First-principles data

Calculations on the WNb8(110) surface [I4/mmm] (20.8 Å thin film) with GAM (remark: doubtful: it includes the strain energy of another functional's geometry) yield an E_surf of 2.6 J/m².

Calculations on the Zn2PdTa(110) surface [P4/mmm] (8.1 Å thin film) with r2SCAN yield an E_surf of 1.8 J/m².

With LDA, we obtain for the Li2HCl(11-20) surface [R-3m] (15.0 Å thin film) (remark: doubtful: it includes the strain energy of another functional's geometry) an E_surf of 0.4 J/m².

With r2SCAN+rVV10, we obtain for the SnCdPbS3(11-20) surface [P3m1] (8.1 Å thin film) an E_surf of 0.4 J/m².

Calculations on the (010) surface of Ag2HgGeSeTe3 [Cm] (13.3 Å film) with optB88-vdW (remark: doubtful: it includes the strain energy of another functional's geometry) yield an E_surf of 0.5 J/m².

Calculations on the (100) surface of LaRu2GeP [I4mm] (6.2 Å film) with LDA (remark: doubtful: it includes the strain energy of another functional's geometry) yield an E_surf of 2.1 J/m².

With SCAN, we obtain for the (10-10) surface of Sc2Te3 [R-3] (8.1 Å film) (remark: doubtful: it includes the strain energy of another functional's geometry) an E_surf of 0.6 J/m².

With PBEsol, we obtain for the VCs2OF5(100) surface [I4mm] (6.2 Å thin film) an E_surf of 0.1 J/m².

Calculations on the Ni5Co(11-20) surface [P-6m2] (3.7 Å thin film) with PBEsol yield an E_surf of 2.7 J/m².

With r2SCAN, we obtain for the AlNiP(110) surface [F-43m] (11.5 Å thin film) an E_surf of 1.2 J/m².

With PBEsol, we obtain for the BiAlS2(11-20) surface [R-3m] (5.2 Å thin film) an E_surf of 0.6 J/m².

Calculations on the Rh6Zr5Sc(010) surface [Cmmm] (6.9 Å thin film) with HSE06 (remark: doubtful: it includes the strain energy of another functional's geometry) yield an E_surf of 1.5 J/m².

Calculations on the cristobalite-type GeO2(101) surface [P4_12_12] (4.1 Å thin film) with HISS (remark: doubtful: it includes the strain energy of another functional's geometry) yield an E_surf of 0.4 J/m².

Calculations on the Zn4Cu2La(101) surface [I4/mmm] (12.1 Å thin film) with HSE06 (remark: doubtful: it includes the strain energy of another functional's geometry) yield an E_surf of 1.3 J/m².

Calculations on the CrV(110) surface [Imma] (5.8 Å thin film) with r2SCAN yield an E_surf of 3.5 J/m².

With HSE06, we obtain for the ordered Mg0.25Zn0.75Se0.75Te0.25(11-20) surface [R3m] (4.1 Å thin film) an E_surf of 0.3 J/m².